{"formula": "diamond (C)", "case": "Os substitutional (OsC), net spin 0 μB at charge 0 and 1 μB at charge -1", "xc": "DD-r2SCAN + one-dimensional multiphonon theory with HSE06 coupling", "remark": "from an extrapolated curve; such values missed their lab check badly, and real capture can be far faster", "direct multiphonon capture cross-section at 300 K (electron capture at charge 0) [cm²]": 1.1e-14}
{"formula": "tetragonal Al2Cu", "sg": "I4/mcm", "case": "solute Au atoms, rich limits set by the pure elements or spontaneous vacancies, ignoring other compounds", "xc": "PBEsol on r2SCAN geometries", "remark": "the same calculation in r2SCAN missed its lab check; this route is in doubt", "equilibrium activation energy of diffusion by Al vacancies, from its most stable site (Cu-rich) [eV]": 1.61, "equilibrium activation energy of diffusion by Al vacancies, from its most stable site (Al-rich) [eV]": 2.59}
{"formula": "methylated amorphous SiO2 with 2.8 Si-CH3/nm² and 1.4 OH/nm² (model of SiOCH)", "case": "inhibitor layer of hexamethyldisilazane (bound by SiMe3(NHSiMe3) + H* → SiC3H9* + SiC3H11N), 1.45 nm² cell", "xc": "HSE06-D3(BJ)//r2SCAN+rVV10", "remark": "r2SCAN+rVV10 missed its lab check on layers' densities and losses; another form might fill its gaps; one patch of a glass that a learned potential made; the slab may have a lower form", "reaction energy per added molecule (from 0 to 0.7 per nm²) [eV]": -0.89, "reaction energy per added molecule (from 0.7 to 1.4 per nm²) [eV]": 0.41}
{"formula": "a-Al2O3 with an OH site density of 7.2 sites/nm²", "case": "tetrakis(ethylmethylamido)hafnium adsorbed, 2.22 nm² cell, gas at 10 Pa", "xc": "transition-state theory on optB88-vdW//r2SCAN+rVV10", "remark": "not checked against measurements; includes a surface proton's move; one patch of a glass that a learned potential made; the slab has a lower form", "log10 of the equilibrium fractional coverage by the intact molecule, ignoring reactions (250 °C)": -2.8}
{"formula": "rutile GeO2", "sg": "P42/mnm", "case": "defect pair of a vacancy on the O sublattice and a vacancy on the O sublattice (VO–VO), in its lowest form at each charge", "xc": "HSE06", "remark": "the supercell may bias an open shell's anisotropy; a charge isn't stable at this strain; not checked against measurements", "transition level above the valence band top at a hydrostatic volume change of -1.5% (+1/0) [eV]": 2.954, "transition level above the valence band top at -2% biaxial strain in the (001) plane (+1/0) [eV]": 2.806, "transition level above the valence band top at -1% strain under uniaxial stress along [100] (+1/0) [eV]": 3.002}
{"formula": "tetragonal HfSiV", "sg": "P4/nmm", "case": "r2SCAN structure", "xc": "LAK + Boltzmann transport with a constant mean free path", "remark": "the same calculation in r2SCAN missed its lab check; so anisotropic that a polycrystal's value can lie far from the mean", "ordinary weak-field Hall coefficient at 295 K (negative if electron-like) (field along a) [×10⁻¹⁰ m³/C]": 1.66, "ordinary weak-field Hall coefficient at 295 K (negative if electron-like) (field along c) [×10⁻¹⁰ m³/C]": 0.852, "ordinary weak-field Hall coefficient at 295 K (negative if electron-like) (averaged over directions) [×10⁻¹⁰ m³/C]": 1.39}
{"formula": "the gas-phase dissociative electron attachment e⁻ + HfCpH2 → HfCpH + H⁻", "xc": "B2GP-PLYP-D3(BJ)//ωB97X-D3(BJ)", "remark": "not checked against measurements; a ground state's spin is unsure; a structure keeps a stray imaginary mode", "thermochemical threshold energy at 0 K [eV]": 2.59}
{"formula": "gaseous ReOCl3", "case": "name: trichlorooxorhenium", "xc": "binary-encounter-Bethe (BEB) theory on Hartree-Fock orbitals with an ωB97M-V threshold", "remark": "not checked against measurements; Hartree-Fock's electronic state may differ from DFT's", "total electron-impact ionization cross section at 10 eV [Å²]": 0.0936, "total electron-impact ionization cross section at 12 eV [Å²]": 0.356, "total electron-impact ionization cross section at 15 eV [Å²]": 1.24, "total electron-impact ionization cross section at 20 eV [Å²]": 4.33, "total electron-impact ionization cross section at 30 eV [Å²]": 8.92, "total electron-impact ionization cross section at 50 eV [Å²]": 12.9}
{"formula": "gas-phase dissociation ZnEt(SMe) → ZnEt + SMe", "xc": "CCSD(T)//ωB97X-D3(BJ)", "remark": "not checked against measurements", "bond dissociation energy at 0 K [eV]": 3.42}
{"formula": "zircon-type HfO4Si", "case": "defect pair of a vacancy on the O sublattice and a vacancy on the O sublattice (VO–VO), in its lowest form at each charge", "xc": "DD-r2SCAN", "remark": "the supercell may bias an open shell's anisotropy; not checked against measurements", "slope of the formation energy with tensile biaxial strain in the (001) plane (charge +1, Fermi level at the valence band top) [meV/%]": -10, "slope of the formation energy with tensile strain under uniaxial stress along [100] (charge +1, Fermi level at the valence band top, minimum over orientations) [meV/%]": -36, "slope of the formation energy with tensile strain under uniaxial stress along [100] (charge +1, Fermi level at the valence band top, maximum over orientations) [meV/%]": 27}
{"formula": "isolated neutral Cd–Ba atom pair", "case": "lowest electronic state found, relative to the separate atoms", "xc": "scalar-relativistic ωB97M-V", "remark": "not checked against measurements", "interaction energy (0.8 Å apart) [eV]": 741.5, "interaction energy (0.9 Å apart) [eV]": 468.6, "interaction energy (1 Å apart) [eV]": 296.3, "interaction energy (1.1 Å apart) [eV]": 190.3, "interaction energy (1.2 Å apart) [eV]": 125.3, "interaction energy (1.3 Å apart) [eV]": 84.52}
{"formula": "surface reaction Co(TMEDA)Cl2(ads) + AlH2(ads) → Co(TMEDA)Cl(ads) + AlH2Cl(ads) on CoAl(110) with Al/Co termination", "case": "tmeda: tetramethylethylenediamine", "xc": "harmonic transition-state theory on r2SCAN+rVV10//rev-vdW-DF2", "remark": "the same calculation in rev-vdW-DF2 missed its lab check on barriers; the energy of spin polarization is rev-vdW-DF2's; may be too high, as its change with spin is borrowed; only an estimate, as no saddle converged; the slab's lower magnetic state isn't used; further bonds break past the saddle", "log10 of the forward rate constant in s⁻¹ (200 °C, per site at unit coverages)": 3.5, "log10 of the forward rate constant in s⁻¹ (300 °C, per site at unit coverages)": 5.1, "log10 of the forward rate constant in s⁻¹ (400 °C, per site at unit coverages)": 6.3, "log10 of the backward rate constant in s⁻¹ (300 °C, per site at unit coverages)": -10.0}